{"formula": "MgO:Be (rock salt, 1 Be_Mg in 16 f.u.)", "case": "(111) film at -1% biaxial strain, space group Cm, pseudocubic axes a ≤ b ≤ c, single domain at 0 K and fixed strain", "xc": "r2SCAN+rVV10 with PBEsol's Born charges and ε∞", "remark": "this method missed its lab check; r2SCAN+rVV10 misses the rise in permittivity seen in real (Be,Mg)O films", "lowest principal static permittivity": 9.22, "middle principal static permittivity": 9.40, "highest principal static permittivity": 10.1}